We ran transition-state theory on r2SCAN+rVV10 (no better than guessing on published processes) on the initial uptake of tetrakis(dimethylamido)molybdenum with no inhibitor on pristine Mo(110) against a methylated amorphous SiO₂ model of SiOCH bearing 2.8 Si-CH₃ and 1.4 OH groups per nm² (precursor at 10 Pa) (remark: this method missed its lab check on sticking probabilities; first steps on ideal surfaces, not a film's selectivity; one patch of a glass that a learned potential made; the slab may have a lower form; this approach missed its lab check on selectivity; uptake on Mo(110) may be too high) and found that its log10 of the uptake rate ratio of Mo(110) to SiOCH at 150 °C is 0.0, its log10 of the uptake rate ratio of Mo(110) to SiOCH at 250 °C is 0.0 and its log10 of the uptake rate ratio of Mo(110) to SiOCH at 350 °C is 0.3.